## Ge1 P4 Si2 (space group P-42m)
r2SCAN meta-GGA results
electronic DOS at the Fermi energy: 0.009 per eV per atom

## ordered LiI0.25Cl0.75 (space group Pmn21)
r²SCAN shifted to the HSE06 gap results
long-wavelength index of refraction: 1.66
optical dielectric constant: 2.77
refractive index at 589 nm: 1.69
long-wavelength birefringence: 0.012
birefringence at 589 nm: 0.013
Abbe number: 39

## F8 K2 Ta1 (space group P-1)
r²SCAN shifted to the HSE06 gap results
long-wavelength index of refraction: 1.41
optical dielectric constant: 1.98
refractive index at 589 nm: 1.42
long-wavelength birefringence: 0.106
birefringence at 589 nm: 0.125
Abbe number: 42

## Ni3Pt4Al2 (space group C2/m)
r2SCAN meta-GGA results
plasma frequency ω_p: 4.23 eV
square root of the mean-square Fermi velocity: 3.73 ×10⁵ m/s
ρλ: 14.0 ×10⁻¹⁶ Ω m²
minimum plasma frequency: 3.81 eV
max. plasma freq.: 4.73 eV
product of resistivity and electron mean free path along the most favourable axis: 12.9 ×10⁻¹⁶ Ω m²

## F1 Ni1 Sb1 (space group Pmmn)
r2SCAN meta-GGA results
shear modulus: 38.0 GPa
modulus of elasticity: 101 GPa
Poisson's ratio ν: 0.33
ρ_calc: 7.52 g/cm3
bulk modulus under hydrostatic loading: 97.8 GPa
universal elastic anisotropy (A_U): 6.4

## Ga1 Pd4 Sc5 (space group P4/mmm)
r2SCAN meta-GGA results
shear modulus: 41.5 GPa
modulus of elasticity: 111 GPa
Poisson's ratio ν: 0.34
ρ_calc: 6.63 g/cm3
bulk modulus under hydrostatic loading: 113 GPa
universal elastic anisotropy (A_U): 0.19

## C16H12N2OS (space group P-1)
r²SCAN+rVV10 results
zz component of the O electric-field-gradient tensor in its principal axis system: -13.7 ×10²¹ V/m²
O quadrupolar asymmetry parameter η_Q: 0.45
modulus of the oxygen nuclear quadrupole coupling e²Qq/h: 8.51 MHz
highest zero-field quadrupole resonance frequency of the O nuclei: 2.46 MHz
zz component of the S electric-field-gradient tensor in its principal axis system: -23.8 ×10²¹ V/m²
S quadrupolar asymmetry parameter η_Q: 0.78

## Cl2 Cu1 F1 Rb1 (space group I4/mcm)
r²SCAN shifted to the HSE06 gap results
direct absorption edge (α = 1 μm⁻¹): 3.62 eV
calculated absorption onset relative to the band gap: 0.20 eV
direct absorption edge (α = 10 μm⁻¹): 3.75 eV
direct absorption coefficient at 589 nm: 0.00 per μm
ideal solar conversion efficiency of a 0.5 micron thick PV cell without phonon-assisted absorption: 0.9 %

## ordered SrPd2As1.5P0.5 (space group P-4m2)
r2SCAN meta-GGA results
bulk modulus B: 97 GPa

## In1 Rh2 W1 (space group P4/mmm)
r2SCAN meta-GGA results
ρλ along the worst axis: 10.9 ×10⁻¹⁶ Ω m²

## Mn3 O6 V1 (space group Cmc21)
r²SCAN+U shifted to the HSE06 gap results
direct absorption edge (α = 1 μm⁻¹): 3.08 eV
calculated absorption onset relative to the band gap: 0.11 eV
direct absorption edge (α = 10 μm⁻¹): 3.56 eV
direct absorption coefficient at 589 nm: 0.00 per μm
ideal solar conversion efficiency of a 0.5 micron thick PV cell without phonon-assisted absorption: 3.1 %

## Ca2NiRuSn4 (space group Amm2)
r2SCAN meta-GGA results
remark: metallic, and in good metals electrons carry most of the heat
B/G ratio: 1.76
longitudinal speed of sound: 4.32 km s⁻¹
transverse speed of sound: 2.46 km s⁻¹
Debye sound velocity v_D: 2.73 km s⁻¹
θ_Debye: 291 K
glass limit of κ_lat: 0.66 W/m·K